First-principles data

## Sn2S3Se, sheet
r2SCAN results
remark: doubtful
ionization energy: 6.54 eV

## MoSe₂, freestanding sheet, +2.25% biaxial strain in its plane
LDA results
ionization energy: 5.68 eV

## SnS2, sheet
PBEsol results
ionization energy: 6.33 eV

## GaCl₃, freestanding sheet, on the lattice of ScCl3
r2SCAN results
ionization energy: 8.52 eV

## PtSSe, sheet
r2SCAN results
remark: doubtful
ionization energy: 6.62 eV

## PbFI, freestanding sheet, -0.75% biaxial strain in its plane
vdW-DF-cx results
ionization energy: 6.46 eV

## HfSSe, freestanding sheet
HSE03 results
ionization energy: 6.14 eV

## SnZnTe2, sheet
PBE0@PBE results
remark: doubtful
ionization energy: 6.50 eV

## TaRhS₄, freestanding sheet
PBEsol results
ionization energy: 5.81 eV

## Sn₂GeCdO₄, freestanding sheet, on the lattice of Sn2GeZnO4
r2SCAN results
remark: doubtful
ionization energy: 4.50 eV

## ZnH₂O₂, freestanding sheet
PBEsol+D3(BJ) results
ionization energy: 3.94 eV

## IrNbS4, sheet, on the lattice of TaNbS4
revPBE results
ionization energy: 4.87 eV

## ordered Hf₀.₅Ti₀.₅S₂, freestanding sheet
optB86b-vdW results
ionization energy: 6.24 eV

## HfSTe, freestanding sheet, +2% biaxial strain in its plane
MS2 results
remark: doubtful
ionization energy: 4.87 eV

## Bi₂In₂SeTe₅, freestanding sheet
PBEsol results
remark: doubtful
ionization energy: 5.17 eV

## CuAlTe2, sheet
PW91 results
ionization energy: 4.55 eV

## ordered In₀.₅Ga₀.₅Se, freestanding sheet, +2.4% biaxial strain in its plane
PBEsol results
remark: doubtful
ionization energy: 5.91 eV

## InTe, sheet
LDA results
ionization energy: 5.67 eV

## In₂SbAsSe₃Te₃, freestanding sheet
HSE06@PBE results
ionization energy: 5.65 eV

## ZnSn₂O₃, freestanding sheet
PBE results
ionization energy: 4.92 eV

## Ga₃TeSeS, freestanding sheet, +1.5% biaxial strain in its plane
LDA results
ionization energy: 5.84 eV

## TiTe₂, freestanding sheet
MS2 results
ionization energy: 5.32 eV

## BN, sheet, +1% biaxial strain in its plane
PBE results
ionization energy: 5.86 eV

## BiSbSe₃, freestanding sheet
HSE06@PBE results
ionization energy: 5.92 eV